methylated amorphous SiO₂ as a model for SiOCH, with 2.8 Si–CH₃ nm⁻² and 1.4 OH nm⁻², reaction OH* + nPrCOOH → C4H7O2* + H2O (nPrCOOH = butanoic acid), 1.45 nm² cell, gas at 10 Pa
functional: transition-state theory on HSE06-D3(BJ)//r2SCAN+rVV10
remark: not checked against measurements; one patch of a glass that a learned potential made; the slab may have a lower form
Arrhenius activation energy for product desorption into the gas phase at 250 °C: 0.29 eV
base-10 logarithm of the product desorption rate constant in s⁻¹ at 250 °C: 11.9

β-Si₃N₄(0001) with surface group densities of 6.0 nm⁻² (OH) and 6.0 nm⁻² (NH), reaction O-H* + Ru(EtCp)(dmpd) → O-Ru(EtCp)* + Hdmpd (Ru(EtCp)(dmpd) = (2,4-dimethylpentadienyl)(ethylcyclopentadienyl)ruthenium), 1.50 nm² cell, gas at 10 Pa
functional: transition-state theory on optB88-vdW//r2SCAN+rVV10
remark: not checked against measurements; the slab has a lower form
Arrhenius activation energy for product desorption into the gas phase at 250 °C: 1.46 eV
base-10 logarithm of the product desorption rate constant in s⁻¹ at 250 °C: 6.9

amorphous HfO2 with 6.7 OH per nm², reaction O-H* + SiH4 → O-SiH3* + H2, 1.19 nm² cell, gas at 10 Pa
functional: transition-state theory on HSE06-D3(BJ)//r2SCAN+rVV10
remark: not checked against measurements; one patch of a glass that a learned potential made
Arrhenius activation energy for product desorption into the gas phase at 250 °C: 0.02 eV
base-10 logarithm of the product desorption rate constant in s⁻¹ at 250 °C: 12.5